First-principles data

Calculations on PtNi$_{4}$ [R$\bar{3}$m, #166] (+1% biaxial strain in the (0001) plane) with PBE yield a net moment of 0.60 μB per atom.

Calculations on cadmium ferrite (CdFe$_{2}$O$_{4}$) [I4$_{1}$/amd, #141] (+2% biaxial strain in the (001) plane) with PBE yield a net moment of 0.00 μB per atom.